Simulation summary

At the r²SCAN ΔSCF on r²SCAN+rVV10 geometries level, an N atom (in C10H30N5Ta; bonded to 2 C and Ta, and to Hf of the surface; N-C 1.47 Å, N-Ta 2.32 Å, N-surface Hf 2.16 Å) of reacted Ta(NMe2)5 (split into C8H24N4Ta (on Hf and O) and C2H6N (on Hf)) on pristine (001) facet of m-HfO2 (coverage = 0.95/nm2) (remark: not checked against measurements; the surface is metastable, as it has a lower form; includes a rearrangement of the slab; other products may be lower) shows a core-level N 1s binding-energy shift (relative to N bonded to 2 C and Ta in gaseous Ta(NMe2)5, a mean over 5 such atoms) of 0.67 eV, an initial-state part of the N 1s shift (relative to N bonded to 2 C and Ta in gaseous Ta(NMe2)5, a mean over 5 such atoms) of 1.61 eV and a final-state (screening) part of the N 1s shift (relative to N bonded to 2 C and Ta in gaseous Ta(NMe2)5, a mean over 5 such atoms) of -0.94 eV.

According to r²SCAN ΔSCF, the (Si_{Al} + Sc_{Al}) complex in wurtzite aluminum nitride (#186) (charge +1, atom: N with 1 Si at 1.75 Å, 2 Al at 1.91 to 1.93 Å and 1 Sc at 2.09 Å, 1.7 Å from the defect) (remark: such values missed their lab check) has a core-level N 1s binding-energy shift (relative to the perfect crystal) of 0.83 eV, an initial-state part of the N 1s shift (relative to the perfect crystal) of 0.91 eV and a final-state (screening) part of the N 1s shift (relative to the perfect crystal) of -0.08 eV.

According to HSE06 ΔSCF on r²SCAN+rVV10 geometries, an N atom (in C4H13N2Si; bonded to 2 C and Si; accepting an H bond from O) of the adsorbed product of the step O-H* + SiH(NMe2)3 → O-SiH(NMe2)2* + HNMe2 on OH-terminated α-Al2O3(0001) with terminal and bridging OH densities of 5.1 and 5.1 nm⁻², respectively (coverage = 0.73/nm2) (remark: not checked against measurements; the product may have lower forms) has a core-level N 1s binding-energy shift (relative to N bonded to 2 C and Si in gaseous SiH(NMe2)3) of 0.23 eV.

According to PBEsol ΔSCF on r²SCAN+rVV10 geometries, an N atom (in F4H3N2W; bonded to H, N and W; donating an H bond to O) of the adsorbed product of the step O-WF5* + N2H4 → O-WF4(NHNH2)* + HF (earlier: WF6 binds at O-H and loses F as HF) on α-cristobalite SiO2(101) with 4.9 single silanols per nm² (coverage 0.61 per nm²) (remark: not checked against measurements; the product may have lower forms) has a core-level N 1s binding-energy shift (relative to N bonded to 2 H and N in gaseous N2H4) of -0.44 eV.

At the all-electron r²SCAN ΔSCF on r²SCAN+rVV10 geometries level, an N atom (bonded to H, N and C) of gaseous methylhydrazine (MeNHNH2) (free molecule) shows a core-level N 1s binding-energy shift (relative to N bonded to 3 H in gaseous NH3) of 0.19 eV.

According to PBEsol ΔSCF on r²SCAN geometries, the (Si_{Ga} + Ca_{Ga}) complex in wurtzite gallium nitride (#186) (charge 0, atom: N with 1 Si at 1.72 Å, 2 Ga at 1.95 to 1.96 Å and 1 Ca at 2.26 Å, 1.7 Å from the defect) (remark: such values missed their lab check) has a core-level N 1s binding-energy shift (relative to the perfect crystal) of -0.32 eV.

At the r²SCAN ΔSCF level, the (Ti_{Hf} + N_{O}) complex in zircon-type hafnium silicate (charge +1, atom: N with 1 O at 1.51 Å, 1 Si at 1.77 Å, 1 Ti at 2.16 Å and 1 Hf at 2.30 Å, part of the defect) (remark: such values missed their lab check) shows a core-level N 1s binding-energy shift (relative to N on O's site at charge -1) of 4.55 eV, an initial-state part of the N 1s shift (relative to N on O's site at charge -1) of 4.55 eV and a final-state (screening) part of the N 1s shift (relative to N on O's site at charge -1) of 0.00 eV.

According to PBEsol ΔSCF on r²SCAN+rVV10 geometries, an N atom (in C8H21N2Si; bonded to 2 C and Si) of reacted SiH2(NEt2)2 (split into C8H21N2Si (on W) and H (on W)) on pristine W(110) (coverage = 0.67/nm2) (remark: not checked against measurements; other products may be lower) has a core-level N 1s binding-energy shift (relative to N bonded to 2 C and Si in gaseous SiH2(NEt2)2, after adding the adsorbate-free surface's work function) of -0.30 eV.

According to HSE06 ΔSCF on r²SCAN+rVV10 geometries, an N atom (in C4H13N2OTi; bonded to 2 C and Ti, and to Ga of the surface) of the adsorbed product of the step O-Ti(NMe2)3* + H2O → O-Ti(NMe2)2(OH)* + HNMe2 (earlier: Ti(NMe2)4 binds at O-H and loses NMe2 as HNMe2) on OH-terminated amorphous InGaZnO4 (6.9 OH nm⁻²) (coverage = 0.86/nm2) (remark: not checked against measurements; one small patch, and a learned potential made the glass; the surface is metastable, as it has a lower form; the product may have lower forms) has a core-level N 1s binding-energy shift (relative to N bonded to 2 C and Ti in gaseous Ti(NMe2)4) of 0.47 eV.

According to HSE06 ΔSCF, an N atom (bonded to 3 Si at 1.76 to 1.80 Å; 5.1 Å from the defect's centre; 2.9 Å into the amorphous Si3N4 from the other interface) at an N vacancy (charge 0; spin moment 1 μB; 4.2 Å into the amorphous Si3N4 from the interface) in a stack of Si(111)–Si3N4 interface (remark: atoms' shifts narrowly missed their lab check; one small model of the interface; the mean of any spin-split line; atoms move off their sites) has a core-level N 1s binding-energy shift (relative to the mean line inside the amorphous Si3N4 without the defect) of 0.15 eV.

At the all-electron r²SCAN ΔSCF on r²SCAN+rVV10 geometries level, an N atom (bonded to H and 2 Si) of gaseous disilazane (free molecule) shows a core-level N 1s binding-energy shift (relative to N bonded to 3 H in gaseous NH3) of -1.22 eV.

At the HSE06 ΔSCF on r²SCAN+rVV10 geometries level, an N atom (in C4H12NSi; bonded to 2 C and Si, and to In of the surface) of the adsorbed product of the step O-H* + SiH2(NEt2)2 → O-SiH2(NEt2)* + HNEt2 on hydroxylated bixbyite In2O3(111) surface with 3.4 bridging OH groups per nm² (coverage = 0.56/nm2) (remark: not checked against measurements; the product may have lower forms) shows a core-level N 1s binding-energy shift (relative to N bonded to 2 C and Si in gaseous SiH2(NEt2)2) of -0.43 eV.

According to PBEsol ΔSCF on HSE06 geometries, an N atom (bonded to 1 Si at 1.68 Å and 3 Ga at 1.98 to 2.04 Å; bonded to the added Si; 1.5 Å into the GaN from the interface at the Ga face (0001) of GaN) at a Ga dangling bond (backed by three N) with Si in place of the Ga (charge +2; 1.3 Å into the GaN from the interface at the Ga face (0001) of GaN) in a stack of SiO2/GaN system (polar GaN orientations) (remark: atoms' shifts narrowly missed their lab check; one small model of the interface) has a core-level N 1s binding-energy shift (relative to the same atom without the defect) of 1.86 eV, an initial-state part of the N 1s shift (relative to the same atom without the defect) of 1.79 eV and a final-state (screening) part of the N 1s shift (relative to the same atom without the defect) of 0.07 eV.

According to PBEsol ΔSCF on HSE06 geometries, an N atom (bonded to 4 Ga at 1.86 to 2.01 Å; 3.2 Å from the defect's centre; 6.1 Å into the GaN from the interface at the N face (000-1) of GaN) at an N vacancy (charge +3; 6.2 Å into the GaN from the interface at the N face (000-1) of GaN) in a stack of pseudomorphic Al0.25Ga0.75N on GaN(0001) (remark: atoms' shifts narrowly missed their lab check; one small model of the interface; the alloy is an ordered stand-in) has a core-level N 1s binding-energy shift (relative to the same atom without the defect) of 1.13 eV, an initial-state part of the N 1s shift (relative to the same atom without the defect) of 1.27 eV and a final-state (screening) part of the N 1s shift (relative to the same atom without the defect) of -0.14 eV.

According to PBEsol ΔSCF on r²SCAN geometries, the (H_{i} + Si_{B}) complex in h-boron nitride (#194) (at the measured lattice, charge 0, atom: N with 3 B at 1.45 to 1.46 Å, 2.9 Å from the defect) (remark: such values missed their lab check) has a core-level N 1s binding-energy shift (relative to the perfect crystal) of 0.11 eV.

At the HSE06 ΔSCF on r²SCAN+rVV10 geometries level, an N atom (in H5N2Si; bonded to 2 H and N) of the adsorbed product of the step N-SiH2Cl* + N2H4 → N-SiH2(NHNH2)* + HCl (earlier: SiH2Cl2 binds at N-H and loses Cl as HCl) on (0001) surface of β-Si3N4 with NH2 and NH coverages of 6.0 and 6.0 nm⁻² (coverage = 0.67/nm2) (remark: not checked against measurements; the product may have lower forms) shows a core-level N 1s binding-energy shift (relative to N bonded to 2 H and N in gaseous N2H4) of -1.80 eV.